{"formula": "vacancy-ordered double perovskite Cs2PtI6", "xc": "optB88-vdW", "bulk elastic modulus [GPa]": 14}
{"formula": "B2 RhAl", "sg": "Pm-3m", "observed": "a = 2.99 Å (CsCl type), density 8.1 g/cm³ (X-ray)", "xc": "DFT-PBEsol", "a-axis lattice constant [Å]": 2.972, "mass density [g/cc]": 8.215, "nearest-neighbor distance averaged over all atoms [Å]": 2.574, "avg. distance from Rh to its 8 NNs [Å]": 2.574}